According to r²SCAN+rVV10, the reaction Bi(CH3)3(g) → Bi(CH3)2* + CH3* (dissociative adsorption; Bi(CH3)2 goes to the Sb atom and CH3 to the Ga atom) at two bonded surface atoms (bare Ga and bare Sb) on clean GaSb(110) surface (1.58 nm² cell) has a Bi-Sb bond length of the newly formed bond in the product of 2.93 Å and a C-Ga bond length of the newly formed bond in the product of 1.97 Å.